DFT results

HfN (Fm-3m), Ta migration by the interstitial mechanism
functional: DFT (r2SCAN)
QTAIM (Bader) net atomic charge of Ta at the saddle point: 0.96 e
magnetic moment of Ta at the transition state: 0.0 μ_B
relaxation volume at the saddle point: 29.0 Å3
closest Ta-N contact in the saddle-point configuration: 1.88 Å
closest Ta-Hf contact in the saddle-point configuration: 2.38 Å

bare, distorted (100) surface of cubic TaN, surface Ta atom (bonded to 5 N, and to Cl of the adsorbate; level with the adsorbate-free surface's top heavy atom) beside reacted Cl2 (split into 2 × Cl (on Ta)), areal coverage of 0.65 per square nanometer
functional: r2SCAN on r2SCAN+rVV10 geometries
remark: the thin slab distorts; the surface is metastable, as it has a lower form; other products may be lower
initial-state Bader charge of Ta (no core hole): 2.21 e
Bader charge on Ta in the core-hole state, including the charge of the hole: 1.76 e

tetragonal NW₂ (I4₁/amd), tantalum diffusion by exchange with a vacancy, W-site substitutional–vacancy pair, vacancy also on the W site
functional: DFT (r2SCAN)
QTAIM charge of Ta in the ground-state configuration: 1.70 e
m_Ta, lowest-energy state: 0.0 μ_B
relaxation volume in the lowest-energy state: 2.6 Å3
d_min(Ta-N) in the lowest-energy configuration: 2.08 Å

lone tantalum atom on a free-standing one-layer 1H-WS₂ membrane with a top-side S vacancy dimer, adatom arriving from the upper side, at its relaxed position
functional: r2SCAN+rVV10
Q_B(Ta): 0.92 e
Hirshfeld-partitioned spin magnetization on Ta: 0.19 μ_B
total magnetization: 1 μ_B
shortest tantalum–tungsten distance: 2.50 Å
shortest tantalum–sulfur distance: 2.57 Å